Calculated properties

At the SevenNet-0 (machine-learned potential) level, TiLa4TeSe2 in I4/mmm, no. 139 shows an E_form of -1.02 eV atom⁻¹. According to r2SCAN+SOC, ordered Be2Hf0.25Ti0.75 in Fmmm, no. 69 has an E_form of -0.16 eV atom⁻¹. At the PBEsol level, Ni4ErMg in F-43m, no. 216 shows an E_form of -0.36 eV atom⁻¹. According to PET-MAD-S 1.6 (machine-learned potential), GaAl3Cd2S8 in C2, no. 5 has an E_form of -1.11 eV atom⁻¹. At the r²SCAN level, InBiCl6 in R-3, no. 148 shows an E_form of -1.21 eV atom⁻¹. According to LDA, Al2In2Se3Te in Pm, no. 6 (remark: doubtful: it includes the strain energy of another functional's geometry) has an E_form of -0.50 eV atom⁻¹. According to r²SCAN, Ga2InB3As6 in P3m1, no. 156 has an E_form of 0.02 eV atom⁻¹. According to PBEsol, CsLaTe2 in P63/mmc has an E_form of -1.46 eV atom⁻¹. According to PET-MAD-S 1.6 (machine-learned potential), Sr2CaPBi in P4/mmm, no. 123 has an E_form of -1.11 eV atom⁻¹. At the LDA level, GaAlZn4O7 in P6_3/mmc, no. 194 (remark: doubtful: it includes the strain energy of another functional's geometry) shows an E_form of -2.03 eV atom⁻¹. According to PBEsol, Ba2KO6Cl in R-3m, no. 166 has an E_form of -1.37 eV atom⁻¹. At the PBEsol level, TaCsN2O8 in C2/m, no. 12 shows an E_form of -1.06 eV atom⁻¹. At the PBEsol level, ordered Mo0.5W0.5Cr5 in P-1, no. 2 shows an E_form of 0.06 eV atom⁻¹. According to rev-vdW-DF2, Bi2In4Se9 in P-1, no. 2 has an E_form of -0.45 eV atom⁻¹. At the MS-PBEl level, ordered Ge1.5Sn1.5C2 in R3m, no. 160 (remark: doubtful: it includes the strain energy of another functional's geometry) shows an E_form of 0.91 eV atom⁻¹. At the vdW-DF2 level, NiMn4InSe8 in F-43m, no. 216 (remark: doubtful) shows an E_form of -0.44 eV atom⁻¹. At the RPA@r2SCAN level, RhYH6 in R-3m, no. 166 shows an E_form of -0.37 eV atom⁻¹. At the PBEsol level, RbIF6 in R-3m shows an E_form of -2.04 eV atom⁻¹. At the MACE-MPA-0 (machine-learned potential) level, Cd3Hg2S4Se in I-4m2, no. 119 shows an E_form of -0.43 eV atom⁻¹. According to r²SCAN, IrCo3Ru in R3m (remark: doubtful) has an E_form of 0.12 eV atom⁻¹. At the BEEF-vdW level, Sn2PtTe6 in P-3m1 shows an E_form of -0.19 eV atom⁻¹. At the SevenNet-l3i5 (machine-learned potential) level, RuNdSr2O6 in Fm-3m, no. 225 shows an E_form of -2.28 eV atom⁻¹. At the r²SCAN level, ScAl4LaO9 in Cm, no. 8 (remark: doubtful: it includes the strain energy of another functional's geometry) shows an E_form of -3.32 eV atom⁻¹. According to r²SCAN, NiSr2H4 in I4/mmm, no. 139 has an E_form of -0.45 eV atom⁻¹. According to HSE06, ZrSi3 in Pm-3m, no. 221 has an E_form of -0.10 eV atom⁻¹. According to r²SCAN, TaW2Se4Te2 in P3m1 (remark: doubtful: it includes the strain energy of another functional's geometry) has an E_form of -0.46 eV atom⁻¹. According to PBEsol, BaSnHf2O6 in Pmm2 has an E_form of -3.06 eV atom⁻¹. At the PET-OMat-S (machine-learned potential) level, Al2NbTa2W3 in Pm, no. 6 shows an E_form of -0.11 eV atom⁻¹. At the MS2 level, Ta2Ir3Co3 in Pm (remark: doubtful: it includes the strain energy of another functional's geometry) shows an E_form of -0.46 eV atom⁻¹. At the optPBE-vdW level, Ba9Ge4O in I4/m (remark: doubtful: it includes the strain energy of another functional's geometry) shows an E_form of -0.87 eV atom⁻¹. According to PBEsol, Mg5Pt6Al in Immm has an E_form of -0.88 eV atom⁻¹. At the HSE06 level, TiMo4STe9 in Cm, no. 8 (remark: doubtful: it includes the strain energy of another functional's geometry) shows an E_form of -0.43 eV atom⁻¹.